Simulation summary

compound  space group  case  method  remark  result
Ir2CuAl4  R-3m, #166  -  PBEsol  -  lowest optical phonon frequency at Γ (imaginary shown as negative) 70.82 cm⁻¹
CaAuZn3  -  film with its surfaces parallel to the (100) planes, ~8 Å thick, outermost Au replaced by Pt  optB88-vdW  doubtful  electronic density of states near the Fermi level (within about 0.2 eV) 0.345 states/eV per atom
FePtAu4  C2/m, #12  -  EAM (force field)  doubtful: the cell and its end members may not have kept one structure  ΔH_mix relative to FePt5 (C2/m) and FeAu5 (C2/m) 94.28 meV/atom
Sr2CaNbO6  P21/c, #14  Sr_Ca^{0}, relative to the pure elements, supercell of 40 atoms  SevenNet-0 (machine-learned potential)  -  energy of formation 0.7 eV
BaSi2  C2/m  Ge substituting for Si (site 2 of 2), 1 in 16  HSE06  -  energy of substitution -0.2 eV
Mg2In7(0001) surface  P-31m, #162  d_slab = 21.9 Å  PBEsol  doubtful: the k-mesh, or the interpolation on it, may be too coarse  electronic density of states near the Fermi level (within about 0.2 eV) 0.378 states/eV per atom
Cu6InSn(11-20) surface  P-6m2, #187  d_slab = 5.4 Å  r2SCAN  -  mean NN distance 2.453 Å; film thickness t from the outermost nuclear positions 4.167 Å; shortest interatomic contact 2.404 Å
YFe2GeP  I4mm, #107  V_Y^{0}, relative to the pure elements, supercell of 25 atoms  WC  doubtful: it includes the strain energy of another functional's geometry  energy of formation 4.5 eV
SrMgGa4  P-6m2, #187  -  r2SCAN  -  formation enthalpy -0.4 eV per atom
Mg2MnCl6  -  Mg_Cl^{0} (next to 2 Mg and 1 Mn) in a sheet, 27-atom supercell  TASK  -  total spin magnetic moment of the cell 16 Bohr magnetons; largest local magnetic moment (spin contribution) 4.679 Bohr magnetons
InAsS3  Pnma, #62  Si_As, 1 in every 8 substituted  r²SCAN+D3(BJ)  -  average nearest-neighbor distance at the 3-coordinate dopant site 2.225 Å; relative change in volume per atom 0.084 %
ordered Sn0.4Ge0.6Se0.4Te0.6  R3m, #160  Se_Te^{0} (next to 3 Ge), relative to the pure elements, supercell of 40 atoms  PBEsol  -  energy of formation -0.2 eV
Mg9LaY2  C2/m  neutral Mg vacancy (site 2 of 3), 36-atom cell, from the pure elements  r2SCAN  -  energy of formation 1.0 eV
ordered Mg0.5Zn0.5SiO3(001) surface  C2/c, #15  d_slab = 7.4 Å  r2SCAN  -  ionization potential 6.5 eV
Au3Cu2In(010) surface  Cmmm, #65  d_slab = 12.9 Å  WC  doubtful: it includes the strain energy of another functional's geometry  specific surface energy 1.1 J/m2
Hf3PtSe8  C2/m, #12  V_Se^{0} (site 3 of 4), relative to the pure elements, supercell of 36 atoms  SOGGA  doubtful: it includes the strain energy of another functional's geometry  energy of formation 2.7 eV